In2Ga2PSb3 (P3m1, #156) (under uniaxial strain of -0.8% in the [0001] direction) was studied in r²SCAN (remark: without LO-TO splitting), where its highest zone-center phonon equals 315 cm⁻¹.